Computed values

Calculations on In2GaAlSb4 (Pmm2, orthorhombic) (-3% uniaxial strain along [010]) with PET-MAD-S 1.6 (machine-learned potential) yield an energy relative to the unstrained structure of 5.672 meV atom⁻¹ and an applied uniaxial stress (σ > 0 for tension) of -1.889 GPa. With PET-OMat-S (machine-learned potential), we obtain for delafossite CuAlO2 (R-3m, rhombohedral) (+0.8% biaxial strain in the (0001) plane) an energy relative to the unstrained structure of 1.281 meV atom⁻¹ and an average of the two in-plane principal stresses (tension taken as positive) of 2.460 GPa. With PET-MAD-S 1.6 (machine-learned potential), we obtain for WC-type NbN (+1.5% shear strain between [0001] and [1-100]) an energy relative to the unstrained structure of 1.433 meV atom⁻¹ and a τ of 2.908 GPa. Calculations on ordered Hf0.5Zr0.5O2 (P-4m2, tetragonal) (+3% biaxial strain in the (100) plane, other dimensions held) with LAK yield an energy relative to the unstrained structure of 20.03 meV atom⁻¹ and an average of the two in-plane principal stresses (tension taken as positive) of 9.245 GPa. Calculations on KLi3GeO4 (P-1, triclinic) (-1.5% biaxial strain in the (001) plane) with DFT (PBEsol) yield an energy relative to the unstrained structure of 2.500 meV atom⁻¹ and an average of the two in-plane principal stresses (tension taken as positive) of -2.036 GPa. With PET-OMat-S (machine-learned potential), we obtain for perovskite KNiF3 (+1.2% uniaxial strain along [110]) an energy relative to the unstrained structure of 0.563 meV atom⁻¹ and an applied uniaxial stress (σ > 0 for tension) of 1.124 GPa. Calculations on MnFe2 (C2/m, monoclinic) (-1.5% uniaxial strain along [100]) with MEAM (force field) (remark: doubtful) yield an energy relative to the unstrained structure of 0.956 meV atom⁻¹ and an applied uniaxial stress (σ > 0 for tension) of -1.609 GPa. With PET-MAD-S 1.6 (machine-learned potential), we obtain for Ta4Nb4SiCN4 (C222, orthorhombic) (-1.5% biaxial strain in the (001) plane) an energy relative to the unstrained structure of 7.081 meV atom⁻¹ and an average of the two in-plane principal stresses (tension taken as positive) of -6.081 GPa. With MACE-MPA-0 (machine-learned potential), we obtain for Pt2Ni2SiGe3 (Pm, monoclinic) (-1% biaxial strain in the (001) plane) an energy relative to the unstrained structure of 1.863 meV atom⁻¹ and an average of the two in-plane principal stresses (tension taken as positive) of -2.014 GPa. Calculations on CoNiCu (I4mm, tetragonal) (-1% uniaxial strain along [110]) with EAM (force field) yield an energy relative to the unstrained structure of 0.379 meV atom⁻¹ and an applied uniaxial stress (σ > 0 for tension) of -1.064 GPa. With MACE-MPA-0 (machine-learned potential), we obtain for Ba3ZrTi2O9 (Pmm2, orthorhombic) (+2% uniaxial strain along [001], other dimensions held) an energy relative to the unstrained structure of 2.387 meV atom⁻¹ and an applied uniaxial stress (σ > 0 for tension) of 2.557 GPa. Calculations on hexagonal-diamond Ge (P63/mmc) (+1.5% biaxial strain in the (0001) plane, other dimensions held) with Tersoff (force field) yield an energy relative to the unstrained structure of 6.023 meV atom⁻¹ and an average of the two in-plane principal stresses (tension taken as positive) of 2.742 GPa. With r2SCAN meta-GGA, we obtain for Zn2SnO4 (Pbam) (-0.5% biaxial strain in the (001) plane) an energy relative to the unstrained structure of 0.541 meV atom⁻¹ and an average of the two in-plane principal stresses (tension taken as positive) of -1.366 GPa. Calculations on CdHgSSe (P3m1) (-3% biaxial strain in the (0001) plane) with PET-OMAD-S (machine-learned potential) yield an energy relative to the unstrained structure of 13.18 meV atom⁻¹ and an average of the two in-plane principal stresses (tension taken as positive) of -2.641 GPa. Calculations on YScSi2O7 (C2, monoclinic) (+5.4% shear strain between [010] and [100]) with DFT-LDA yield an energy relative to the unstrained structure of 6.390 meV atom⁻¹ and a τ of 3.224 GPa. With SevenNet-0 (machine-learned potential), we obtain for La4O4SSe (P2/m, monoclinic) (+3.6% biaxial strain in the (001) plane, other dimensions held) an energy relative to the unstrained structure of 30.34 meV atom⁻¹ and an average of the two in-plane principal stresses (tension taken as positive) of 6.043 GPa. Calculations on GeSSe (P3m1, trigonal) (-2.4% biaxial strain in the (0001) plane) with RPBE+D3 yield an energy relative to the unstrained structure of 12.80 meV atom⁻¹ and an average of the two in-plane principal stresses (tension taken as positive) of -3.815 GPa. Calculations on KCd4P3 (R-3m, rhombohedral) (+1.5% biaxial strain in the (0001) plane) with DFT (PBEsol) yield an energy relative to the unstrained structure of 3.571 meV atom⁻¹ and an average of the two in-plane principal stresses (tension taken as positive) of 1.535 GPa. With PET-OMat-S (machine-learned potential), we obtain for MnCoPt2 (Pmmm) (-3.6% uniaxial strain along [100], other dimensions held) an energy relative to the unstrained structure of 37.43 meV atom⁻¹ and an applied uniaxial stress (σ > 0 for tension) of -30.02 GPa. Calculations on InGaZnO4 (R3m) (-1% biaxial strain in the (0001) plane) with PET-OMAD-S (machine-learned potential) yield an energy relative to the unstrained structure of 2.054 meV atom⁻¹ and an average of the two in-plane principal stresses (tension taken as positive) of -2.814 GPa. With PBE+D3(BJ), we obtain for ordered Mg0.5Zn0.5Te (P3m1, trigonal) (+2% biaxial strain in the (0001) plane) an energy relative to the unstrained structure of 5.662 meV atom⁻¹ and an average of the two in-plane principal stresses (tension taken as positive) of 1.468 GPa. Calculations on ordered Hf0.25Zr0.75C (Pm-3m, cubic) (-2.4% biaxial strain in the (110) plane) with PET-OMat-S (machine-learned potential) yield an energy relative to the unstrained structure of 23.44 meV atom⁻¹ and an average of the two in-plane principal stresses (tension taken as positive) of -12.67 GPa. With DFT (PBEsol), we obtain for Li3LaBi2 (P-3m1, trigonal) (+2% biaxial strain in the (0001) plane) an energy relative to the unstrained structure of 4.651 meV atom⁻¹ and an average of the two in-plane principal stresses (tension taken as positive) of 1.663 GPa. Calculations on CaMg14Nb (P-6m2) (+0.8% biaxial strain in the (0001) plane) with PET-OMat-S (machine-learned potential) yield an energy relative to the unstrained structure of 0.787 meV atom⁻¹ and an average of the two in-plane principal stresses (tension taken as positive) of 0.673 GPa. With CHGNet 0.3.0+D3(BJ) (machine-learned potential), we obtain for Cd2Zn3S3Te2 (R3m, rhombohedral) (+1% biaxial strain in the (11-20) plane) an energy relative to the unstrained structure of 0.649 meV atom⁻¹ and an average of the two in-plane principal stresses (tension taken as positive) of 0.463 GPa. Calculations on tetragonal BaTiO3 (P4mm) (+1.6% biaxial strain in the (100) plane) with PBE+U (remark: doubtful) yield an energy relative to the unstrained structure of 5.396 meV atom⁻¹ and an average of the two in-plane principal stresses (tension taken as positive) of 3.760 GPa. With PET-OMat-S+D3(BJ) (machine-learned potential), we obtain for Si2GeN4 (P21/m) (+3.6% shear strain between [100] and [010]) an energy relative to the unstrained structure of 3.576 meV atom⁻¹ and a τ of 2.918 GPa. With PET-OMAD-S (machine-learned potential), we obtain for MoPt2-type VNi2 (+1% uniaxial strain along [100]) an energy relative to the unstrained structure of 0.739 meV atom⁻¹ and an applied uniaxial stress (σ > 0 for tension) of 2.035 GPa. With PW91, we obtain for cubic CsO4Cl (F-43m, cubic) (+0.8% biaxial strain in the (001) plane) an energy relative to the unstrained structure of 0.221 meV atom⁻¹ and an average of the two in-plane principal stresses (tension taken as positive) of 0.202 GPa. Calculations on Janus SnSSe (P3m1, trigonal) (+1.2% biaxial strain in the (0001) plane) with PBEsol+D3(BJ) yield an energy relative to the unstrained structure of 2.453 meV atom⁻¹ and an average of the two in-plane principal stresses (tension taken as positive) of 1.481 GPa. Calculations on MgZnO2 (R-3m) (-2.4% biaxial strain in the (0001) plane) with CHGNet 0.3.0 (machine-learned potential) yield an energy relative to the unstrained structure of 10.51 meV atom⁻¹ and an average of the two in-plane principal stresses (tension taken as positive) of -7.483 GPa. With r2SCAN meta-GGA, we obtain for an isolated sheet of In3GaSe3S (-1.5% biaxial strain in its plane) an energy relative to the unstrained structure of 3.973 meV atom⁻¹ and a mean in-plane 2D stress (positive = tensile) of -1.314 N/m.